First-principles data

At the r2SCAN level, the (11-20) facet of GeSi8C (space group R3m, No. 160) (d_slab = 3.7 Å) shows an ionization potential (IP) of 5.3 eV.
According to HSE06, the (10-10) facet of Ag2Cr2TiSe6 (space group P-31m, No. 162) (d_slab = 10.8 Å) has an ionization potential (IP) of 5.5 eV.
At the PBEsol level, the (1 0 0) facet of KTlCu2Cl4 (space group I222, No. 23) (d_slab = 11.0 Å) shows an ionization potential (IP) of 5.9 eV.
At the r2SCAN level, the (1 1 0) facet of Ba4SbBr5 (space group C2/m, No. 12) (d_slab = 14.2 Å) shows an ionization potential (IP) of 3.9 eV.
According to PBEsol, the (001) surface of weissbergite (TlSbS2) (space group P-1) (11.2 Å film) has an ionization potential (IP) of 5.0 eV.
At the HISS level, a neutral Ga antisite on the B site (Ga_{B}) in a sheet of GaBNP (supercell size: 32 atoms) shows an ionization potential (IP) of 6.1 eV.
According to r2SCAN, the (10-10) surface of AlGeO3 (space group P-31m) (4.2 Å film) has an ionization potential (IP) of 6.8 eV.
At the rVV10 level, a 2D form of tin telluride (SnTe) (space group Pnma, No. 62) (3 ML) shows an ionization potential (IP) of 4.4 eV.
At the HISS level, the (0 0 1) facet of Bi2SSe2 (space group Pnma, No. 62) (d_slab = 17.3 Å) shows an ionization potential (IP) of 6.0 eV.
According to r²SCAN+D3(BJ), the (1 1 0) facet of strontium zirconate (SrZrO3) (space group C2/c, No. 15) (d_slab = 11.1 Å) has an ionization potential (IP) of 4.9 eV.
According to HSE06, the (11-20) facet of MgCd2SSe2 (space group P3m1, No. 156) (d_slab = 9.7 Å) has an ionization potential (IP) of 5.4 eV.
At the r2SCAN level, the (1 0 0) facet of Na2TlPS4 (space group I-42m, No. 121) (d_slab = 14.1 Å) shows an ionization potential (IP) of 5.9 eV.
According to sX-LDA, a neutral Se antisite on the Te site (Se_{Te}) (next to 2 Mo and 1 W) in a sheet of WMo2Se3Te3 (supercell size: 27 atoms) (remark: doubtful) has an ionization potential (IP) of 5.3 eV.
According to LDA, a 2D form of SnSe5 (space group C2/m, No. 12) (1-layer slab) has an ionization potential (IP) of 6.1 eV.
At the PBEsol level, the (11-20) facet of BaFeTeO6 (space group P312, No. 149) (d_slab = 5.1 Å) shows an ionization potential (IP) of 6.4 eV.
At the LDA level, a 2D form of SnP2O6F2 (space group P-3, No. 147) (1-layer slab) shows an ionization potential (IP) of 8.9 eV.
At the HSE06 level, the (001) surface of KNO2 (space group P21/c) (16.8 Å film) shows an ionization potential (IP) of 6.2 eV.
According to PBEsol, the (1 1 0) facet of Al2NP (space group Pmc21, No. 26) (d_slab = 12.0 Å) has an ionization potential (IP) of 5.3 eV.
According to r2SCAN, the (1 0 0) facet of Pb2SeTe (space group Pmn21, No. 31) (d_slab = 6.8 Å) has an ionization potential (IP) of 4.7 eV.
At the HSE06 level, the (100) surface of BaSnNb2O8 (space group C2/m) (9.0 Å film) shows an ionization potential (IP) of 6.9 eV.
According to PBEsol, the (11-20) facet of magnesium cyanamide (MgCN2) (space group P63/mmc, No. 194) (d_slab = 8.1 Å) has an ionization potential (IP) of 5.2 eV.
At the HSE12s level, Ni substituting for Li in a sheet of LiH2N (8.33% Ni) (remark: doubtful) shows an ionization potential (IP) of 4.8 eV.
According to PBEsol, the (0 0 1) facet of Tl2ZnF4 (space group I4/mmm, No. 139) (d_slab = 6.9 Å) has an ionization potential (IP) of 6.1 eV.
According to PBEsol, the (010) surface of GaAl2PSb2 (space group Cm) (10.5 Å film) has an ionization potential (IP) of 5.0 eV.